According to r2SCAN, tetragonal InCu2Sc2 [P42/mnm] has a field gradient Vzz (Cu) of -2.71 ×10²¹ V/m², a field gradient's asymmetry (Cu) of 0.03, a quadrupole coupling size (Cu) of 14.4 MHz, a highest NQR line (Cu) of 7.20 MHz, a field gradient Vzz (In) of 11.0 ×10²¹ V/m² and a field gradient's asymmetry (In) of 0.00. According to r2SCAN, tetragonal La6Ge3N2 [I4/mmm] has a field gradient Vzz (N) of -0.19 ×10²¹ V/m², a field gradient's asymmetry (N) of 0.00, a quadrupole coupling size (N) of 0.094 MHz and a highest NQR line (N) of 0.070 MHz. At the r2SCAN level, monoclinic Pt6B [C2/c] shows a field gradient Vzz (B) of 0.04 ×10²¹ V/m². According to r2SCAN, hexagonal ordered ScTe0.5Se0.5 [P63/mmc] has a field gradient Vzz (Sc) of -0.51 ×10²¹ V/m², a field gradient's asymmetry (Sc) of 0.00, a quadrupole coupling size (Sc) of 2.73 MHz, a highest NQR line (Sc) of 0.584 MHz, a field gradient Vzz (Te) of 5.08 ×10²¹ V/m² and a field gradient's asymmetry (Te) of 0.00. At the r²SCAN+rVV10 level, monoclinic Ba2TeS4 [P21/m] shows a field gradient Vzz (Te) of -32.7 ×10²¹ V/m² and a field gradient's asymmetry (Te) of 0.20. According to r2SCAN, cubic Ru3HfB [Pm-3m] has a field gradient Vzz (Hf) of 0.00 ×10²¹ V/m², a field gradient Vzz (Ru) of -9.00 ×10²¹ V/m², a field gradient's asymmetry (Ru) of 0.00, a quadrupole coupling size (Ru) of 100 MHz, a highest NQR line (Ru) of 30.0 MHz and a field gradient Vzz (B) of 0.00 ×10²¹ V/m². According to r²SCAN+rVV10, Y2PdSb2 [P63mc] has a field gradient Vzz (Pd) of 2.37 ×10²¹ V/m², a field gradient's asymmetry (Pd) of 0.00, a quadrupole coupling size (Pd) of 37.8 MHz and a highest NQR line (Pd) of 11.4 MHz. According to r2SCAN, monoclinic Pd3RhGe4 [Pm] has a field gradient Vzz (Rh) of -2.82 ×10²¹ V/m² and a field gradient's asymmetry (Rh) of 0.18.